Relaxed structures from a DFT study of Ti on Ge's site in GeO2 (P3121)

They can include metastable forms and reference structures, such as a clean host or a free molecule. Learned potentials proposed many of the starting structures, and made any amorphous part.

A periodic cell (Ge41O84Ti), relaxed in HSE06:
126
Lattice="-2.533 4.3873 -11.3955 12.6649 -4.3873 0 -10.1319 -8.7745 0" pbc="T T T"
Ge -3.702 -6.362 -11.393
Ge -1.148 -2.019 -11.382
O -9.352 -4.865 -10.867
O -4.309 -4.821 -10.864
O -6.84 -0.461 -10.862
O 3.285 -0.465 -10.857
O 0.772 -4.875 -10.845
O -1.739 -0.491 -10.816
O 8.358 -0.399 -10.763
O 1.282 -7.51 -10.05
O -3.837 -7.422 -10.014
O -6.316 -3.077 -10.03
O -1.237 -3.111 -10.028
O 3.813 -3.086 -10.043
O -3.71 1.261 -10.038
O 1.292 1.3 -10.037
Ge -10.345 -4.407 -9.509
Ge -5.294 -4.378 -9.495
Ge -0.209 -4.4 -9.487
Ge 4.841 -4.379 -9.502
Ge -2.731 -0.04 -9.454
Ge 2.311 0.002 -9.492
Ge 7.326 0.073 -9.448
O -6.321 -5.673 -8.957
O 3.815 -5.671 -8.954
O -1.234 3.066 -8.968
O -1.241 -5.685 -8.937
O -3.76 -1.334 -8.928
O 1.288 -1.292 -8.946
O 6.323 -1.258 -8.945
O -9.362 -3.924 -8.155
O 5.847 -3.906 -8.16
O -1.837 -8.268 -8.069
O -4.302 -3.944 -8.128
O 0.787 -3.926 -8.138
O -1.743 0.441 -8.101
O 3.308 0.473 -8.143
Ge -6.219 -6.764 -7.602
Ge 3.907 -6.775 -7.61
Ge -1.168 -6.749 -7.561
Ge -3.687 -2.419 -7.568
Ge 1.384 -2.387 -7.594
Ge 6.448 -2.371 -7.61
Ge -1.147 1.993 -7.595
O -4.586 -7.006 -7.054
O -7.123 -2.622 -7.07
O 3.019 -2.62 -7.053
O 8.088 -2.6 -7.078
O 0.489 1.766 -7.056
O 0.466 -7.02 -7.039
O -2.058 -2.658 -7.015
O 0.484 -10.524 -6.251
O 3.011 -6.163 -6.247
O -7.116 -6.138 -6.244
O -2.062 -6.099 -6.214
O -4.597 -1.783 -6.225
O 0.479 -1.762 -6.244
O 5.564 -1.777 -6.232
Ge -8.747 -6.386 -5.699
Ge -3.697 -6.376 -5.693
Ge 1.381 -6.395 -5.695
Ge 6.427 -6.395 -5.7
Ge -1.146 -2.006 -5.679
Ge 3.926 -1.998 -5.702
Ge 8.98 -1.987 -5.711
O -1.755 -9.231 -5.151
O 3.296 -9.246 -5.152
O 0.773 -4.858 -5.161
O 5.824 -4.858 -5.16
O -4.329 -4.849 -5.156
O 3.347 -0.444 -5.178
O -1.757 -0.471 -5.142
O -6.36 -3.105 -4.352
O 8.884 -3.087 -4.363
O -8.83 -7.486 -4.35
O -3.778 -7.472 -4.341
O 1.288 -7.481 -4.335
O -1.214 -3.082 -4.311
O 3.825 -3.085 -4.343
Ge -2.751 -8.766 -3.799
Ge 2.306 -8.782 -3.796
Ge -5.331 -4.395 -3.806
Ge -0.193 -4.388 -3.789
Ge 4.847 -4.382 -3.798
Ge 9.895 -4.385 -3.805
Ge 2.345 0.003 -3.826
O 1.278 -10.073 -3.252
O -6.338 -5.7 -3.26
O 3.815 -5.67 -3.25
O 8.848 -5.672 -3.288
O 1.358 -1.334 -3.323
O 6.355 -1.284 -3.256
O -1.227 -5.67 -3.237
O -4.349 -3.918 -2.451
O 0.829 -3.934 -2.452
O 5.854 -3.916 -2.454
O -6.822 -8.32 -2.446
O -1.763 -8.298 -2.442
O 3.298 -8.31 -2.445
O 10.869 -3.919 -2.433
Ge 1.358 -11.161 -1.892
Ge -6.225 -6.783 -1.898
Ge -1.152 -6.769 -1.888
Ge 3.904 -6.774 -1.905
Ge -3.737 -2.378 -1.933
Ge 1.471 -2.397 -1.949
Ge 6.456 -2.381 -1.906
O 2.992 -11.412 -1.356
O -4.59 -7.011 -1.355
O 5.535 -7.02 -1.362
O -2.119 -2.578 -1.355
O 3.095 -2.65 -1.387
O 8.093 -2.611 -1.367
O 0.477 -7.023 -1.339
O 8.047 -6.129 -0.569
O 0.546 -1.745 -0.632
O -4.552 -10.537 -0.531
O 0.472 -10.531 -0.529
O -7.13 -6.168 -0.544
O 3.014 -6.162 -0.539
O -2.059 -6.14 -0.54
Ge 3.902 -10.797 -0.002
Ge -3.692 -6.383 0.001
Ge 6.427 -6.386 -0.006
Ge 3.943 -2.008 -0.004
Ti -1.122 -1.949 0.001

A periodic cell (Ge41O84Ti), relaxed in DD-r2SCAN (33.9% exact exchange):
126
Lattice="-2.4979 4.3265 -11.2657 12.4895 -4.3265 0 -9.9916 -8.653 0" pbc="T T T"
Ge -3.643 -6.259 -11.262
Ge -1.125 -1.972 -11.252
O -9.227 -4.781 -10.748
O 0.753 -4.788 -10.728
O -4.259 -4.737 -10.747
O -1.733 -0.462 -10.704
O -6.755 -0.438 -10.745
O 3.238 -0.441 -10.741
O 8.228 -0.363 -10.662
O 1.256 -7.389 -9.928
O -3.794 -7.301 -9.89
O -6.241 -3.019 -9.909
O -1.23 -3.048 -9.906
O 3.75 -3.028 -9.921
O -3.687 1.264 -9.901
O 1.263 1.294 -9.92
Ge -10.217 -4.347 -9.401
Ge -5.239 -4.317 -9.387
Ge -0.223 -4.337 -9.379
Ge 4.758 -4.319 -9.393
Ge 2.264 0.001 -9.386
Ge -2.715 -0.036 -9.348
Ge 7.209 0.072 -9.343
O -6.247 -5.609 -8.86
O 3.751 -5.609 -8.859
O 1.262 -1.293 -8.855
O 6.23 -1.258 -8.852
O -1.229 3.01 -8.873
O -1.235 -5.622 -8.844
O -3.721 -1.332 -8.834
O -9.241 -3.887 -8.053
O 5.757 -3.869 -8.059
O -1.813 -8.173 -7.976
O -4.252 -3.907 -8.029
O 0.765 -3.888 -8.036
O -1.728 0.418 -8.006
O 3.252 0.45 -8.044
Ge -6.126 -6.685 -7.515
Ge -1.142 -6.671 -7.477
Ge 3.862 -6.696 -7.523
Ge -3.628 -2.399 -7.483
Ge 1.373 -2.367 -7.509
Ge 6.368 -2.352 -7.523
Ge -1.123 1.951 -7.51
O -4.505 -6.912 -6.98
O 0.48 -6.921 -6.966
O -7.004 -2.588 -6.996
O 2.997 -2.585 -6.98
O 7.994 -2.568 -7
O 0.501 1.741 -6.984
O -2.009 -2.62 -6.946
O 0.496 -10.379 -6.172
O -6.999 -6.053 -6.165
O 2.99 -6.076 -6.167
O 0.492 -1.732 -6.168
O 5.505 -1.746 -6.158
O -2.014 -6.018 -6.138
O -4.513 -1.757 -6.147
Ge -8.62 -6.284 -5.634
Ge -3.639 -6.275 -5.629
Ge 1.371 -6.291 -5.629
Ge 6.347 -6.293 -5.636
Ge -1.122 -1.963 -5.617
Ge 3.88 -1.955 -5.638
Ge 8.864 -1.946 -5.644
O -1.738 -9.085 -5.099
O 3.242 -9.101 -5.099
O -4.278 -4.766 -5.106
O 0.757 -4.771 -5.106
O 5.736 -4.774 -5.109
O -1.743 -0.447 -5.09
O 3.289 -0.422 -5.124
O -8.722 -7.368 -4.294
O -3.736 -7.353 -4.284
O 1.259 -7.36 -4.278
O -6.282 -3.046 -4.295
O -1.21 -3.025 -4.259
O 3.764 -3.025 -4.286
O 8.751 -3.027 -4.302
Ge 2.258 -8.659 -3.752
Ge -2.729 -8.644 -3.756
Ge -5.273 -4.335 -3.764
Ge 4.765 -4.321 -3.755
Ge 9.743 -4.324 -3.76
Ge 2.292 0.002 -3.781
Ge -0.208 -4.326 -3.746
O 8.716 -5.61 -3.253
O 1.323 -1.33 -3.288
O 1.249 -9.948 -3.221
O -6.26 -5.639 -3.231
O -1.221 -5.608 -3.209
O 3.752 -5.605 -3.22
O 6.257 -1.283 -3.226
O -6.739 -8.222 -2.411
O -1.747 -8.201 -2.407
O 3.244 -8.21 -2.408
O -4.296 -3.883 -2.417
O 0.804 -3.895 -2.414
O 5.766 -3.88 -2.419
O 10.712 -3.881 -2.397
Ge 1.346 -11.019 -1.869
Ge -6.131 -6.704 -1.877
Ge -1.128 -6.689 -1.867
Ge 3.858 -6.692 -1.882
Ge -3.671 -2.364 -1.91
Ge 1.458 -2.379 -1.925
Ge 6.376 -2.363 -1.884
O 5.478 -6.92 -1.354
O -2.058 -2.559 -1.362
O 3.074 -2.614 -1.381
O 8.001 -2.577 -1.356
O 2.969 -11.253 -1.346
O -4.508 -6.917 -1.347
O 0.489 -6.926 -1.331
O 7.962 -6.051 -0.552
O 0.572 -1.718 -0.604
O -4.469 -10.39 -0.518
O 0.483 -10.38 -0.516
O -7.012 -6.08 -0.532
O -2.012 -6.055 -0.527
O 2.99 -6.071 -0.526
Ge 3.856 -10.631 -0.002
Ge -3.634 -6.281 0
Ge 6.35 -6.284 -0.007
Ge 3.897 -1.967 -0.005
Ti -1.098 -1.908 0.001

A periodic cell (Ge41O84Ti), relaxed in r2SCAN:
126
Lattice="-2.4937 4.3191 -11.3492 12.4683 -4.3191 0 -9.9746 -8.6383 0" pbc="T T T"
Ge -3.632 -6.238 -11.345
Ge -1.118 -1.96 -11.336
O -9.207 -4.731 -10.849
O -4.25 -4.687 -10.848
O 0.754 -4.736 -10.832
O -6.743 -0.397 -10.849
O -1.73 -0.42 -10.809
O 3.234 -0.399 -10.845
O 8.214 -0.323 -10.763
O 1.219 -7.355 -9.978
O -6.267 -2.995 -9.959
O -1.264 -3.022 -9.955
O 3.707 -3.003 -9.971
O -3.716 1.277 -9.955
O 1.223 1.31 -9.97
O -3.826 -7.267 -9.941
Ge -10.209 -4.338 -9.47
Ge -5.241 -4.31 -9.455
Ge 4.739 -4.311 -9.463
Ge 2.251 -0.001 -9.457
Ge -0.233 -4.329 -9.449
Ge -2.722 -0.038 -9.418
Ge 7.188 0.075 -9.413
O -1.265 2.987 -8.963
O -6.277 -5.617 -8.948
O -1.268 -5.633 -8.935
O 3.707 -5.618 -8.948
O -3.751 -1.354 -8.928
O 1.223 -1.311 -8.946
O 6.187 -1.275 -8.943
O -9.226 -3.921 -8.086
O -4.244 -3.944 -8.064
O 0.764 -3.923 -8.07
O 5.749 -3.903 -8.094
O 3.248 0.407 -8.08
O -1.804 -8.201 -8.015
O -1.724 0.376 -8.043
Ge -6.113 -6.682 -7.57
Ge 3.86 -6.692 -7.577
Ge 1.376 -2.372 -7.564
Ge 6.363 -2.356 -7.579
Ge -1.119 1.939 -7.567
Ge -1.132 -6.669 -7.534
Ge -3.616 -2.406 -7.539
O -4.465 -6.924 -7.054
O -6.957 -2.604 -7.073
O 3.027 -2.603 -7.056
O 8.015 -2.587 -7.074
O 0.533 1.718 -7.063
O 0.517 -6.929 -7.042
O -1.969 -2.637 -7.024
O 0.53 -10.342 -6.193
O -6.955 -6.022 -6.185
O -1.977 -5.989 -6.162
O 3.022 -6.042 -6.186
O -4.469 -1.731 -6.171
O 0.527 -1.705 -6.19
O 5.531 -1.719 -6.181
Ge -8.603 -6.265 -5.677
Ge -3.627 -6.258 -5.671
Ge 1.375 -6.269 -5.669
Ge 6.343 -6.274 -5.679
Ge -1.115 -1.95 -5.66
Ge 3.879 -1.943 -5.679
Ge 8.854 -1.936 -5.683
O -1.732 -9.029 -5.159
O 3.236 -9.043 -5.162
O -4.267 -4.718 -5.168
O 0.758 -4.72 -5.166
O 5.73 -4.724 -5.172
O -1.739 -0.404 -5.153
O 3.283 -0.382 -5.184
O -8.75 -7.338 -4.303
O -3.766 -7.321 -4.29
O 1.221 -7.326 -4.285
O -6.305 -3.022 -4.305
O -1.246 -3 -4.268
O 3.724 -3.001 -4.295
O 8.7 -3.003 -4.307
Ge -2.733 -8.63 -3.782
Ge 2.243 -8.644 -3.78
Ge -5.274 -4.329 -3.794
Ge -0.219 -4.317 -3.772
Ge 4.75 -4.314 -3.783
Ge 9.717 -4.318 -3.786
Ge 2.276 0.003 -3.808
O 1.21 -9.951 -3.27
O -6.286 -5.651 -3.281
O -1.256 -5.617 -3.257
O 3.709 -5.615 -3.268
O 8.667 -5.621 -3.3
O 1.283 -1.346 -3.333
O 6.21 -1.301 -3.273
O -6.731 -8.248 -2.404
O -1.743 -8.228 -2.398
O 3.239 -8.238 -2.402
O -4.289 -3.921 -2.411
O 0.8 -3.926 -2.405
O 5.763 -3.918 -2.414
O 10.698 -3.917 -2.39
Ge 1.349 -11.008 -1.883
Ge -6.115 -6.7 -1.891
Ge -1.121 -6.685 -1.88
Ge 3.856 -6.689 -1.896
Ge -3.66 -2.373 -1.924
Ge 1.463 -2.382 -1.938
Ge 6.371 -2.369 -1.898
O 3 -11.253 -1.381
O -4.465 -6.928 -1.382
O 0.524 -6.936 -1.366
O 5.504 -6.93 -1.389
O -2.023 -2.577 -1.391
O 3.105 -2.633 -1.412
O 8.023 -2.594 -1.389
O 0.605 -1.694 -0.586
O -4.426 -10.352 -0.498
O 0.517 -10.338 -0.497
O -6.964 -6.045 -0.512
O -1.974 -6.02 -0.507
O 3.021 -6.039 -0.506
O 7.985 -6.022 -0.532
Ge 3.856 -10.602 -0.002
Ge -3.623 -6.262 0
Ge 6.345 -6.265 -0.007
Ge 3.896 -1.955 -0.004
Ti -1.091 -1.895 0.001
